Calculated properties

[vdW-DF-C09] W₃MoO₁₂ (P4mm): E_form = -2.32 eV per atom
[DFT (LDA)] SnGe2Si (Cm), Cm order with 50% unlike pairs: E_form = 0.07 eV per atom
[DFT (PBE)] PtAgCu3 (Cm): E_form = -0.01 eV per atom
[DFT (PBEsol)] Mg₃In₂O₅F₂ (I4/mmm): E_form = -1.96 eV per atom
[DFT (PBE)] palladium(II) selenide (P4₂/m): E_form = -0.33 eV per atom
[WC] SnBiSbTe₄ (I4̄m2) (remark: doubtful: it includes the strain energy of another functional's geometry): E_form = -0.09 eV per atom
[SevenNet-l3i5 (machine-learned potential)] InSbTeSe (Ima2): E_form = -0.14 eV per atom
[MS2] Zr₃Si₅C₈ (P4̄): E_form = -0.01 eV per atom
[rev-vdW-DF2] Hf₄Si₃Ge (P2/m) (remark: doubtful): E_form = -0.47 eV per atom
[RPBE] RuPdSi₂ (Pmn2₁) (remark: doubtful: it includes the strain energy of another functional's geometry): E_form = -0.56 eV per atom
[DFT (r2SCAN)] wolframite nickel tungstate, FM ordering: E_form = -2.00 eV per atom [experimental value: NiWO4 (P2/c): formation enthalpy = -270.9 kcal/mol (298 K)]
[PBE+U] Ba₂NiVO₆ (Fm3̄m): E_form = -2.44 eV per atom
[PET-MAD-S 1.6 (machine-learned potential)] Li3AuB4C4 (P2/m): E_form = -0.22 eV per atom
[DFT (LDA)] Ag₃In₅Sn₃Sb (Amm2): E_form = 0.04 eV per atom
[SevenNet-l3i5 (machine-learned potential)] Sr2TiRuO6 (I4/m): E_form = -2.47 eV per atom
[MACE-MPA-0 (machine-learned potential)] Cr3GeN (R-3m): E_form = -0.25 eV per atom
[DFT (PBE)] Er₃PrFe₁₄Si₆ (P6/mmm): E_form = -0.40 eV per atom
[DFT (PBE)] Pb₂ZnSe₂Te (Immm): E_form = -0.38 eV per atom
[vdW-DF2] ScB₃N₄ (C2/m): E_form = -1.28 eV per atom
[PET-OMAD-S (machine-learned potential)] In₂GaTe₃ (P3̄m1): E_form = -0.27 eV per atom
[DFT (PBE)] HoTiCo₁₁ (Imm2): E_form = -0.14 eV per atom
[RPBE] Ru₅Pt₃Ag₂ (Cmmm) (remark: doubtful: it includes the strain energy of another functional's geometry): E_form = 0.37 eV per atom
[PBE+D3(BJ)] ZrPt₂Se₆ (P3̄m1): E_form = -0.70 eV per atom
[PBE+U] CsRb2Fe3F9 (P63/mmc): E_form = -2.78 eV per atom
[PBE+D3(BJ)] InGaAs₂ (P3m1): E_form = -0.21 eV per atom
[DFT (r2SCAN)] Cu₂InGaO₄ (P3̄m1): E_form = -1.36 eV per atom
[DFT (PBE)] CrMnB8 (C2/m): E_form = -0.29 eV per atom
[DFT (PBE)] Sr₃SSe₂ (P6̄m2): E_form = -2.03 eV per atom
[DFT (PBE)] In2Ga2P3Sb (Cmm2), Ima2 order (remark: doubtful: it includes the strain energy of another functional's geometry): E_form = -0.21 eV per atom
[DFT (PBE)] KLaZr₂O₆ (Amm2): E_form = -3.22 eV per atom
[MACE-MPA-0 (machine-learned potential)] ZrHf₂C₂N (P3m1): E_form = -1.30 eV per atom
[DFT (PBEsol)] CoPtFe (I4mm) (remark: doubtful: it includes the strain energy of another functional's geometry): E_form = -0.04 eV per atom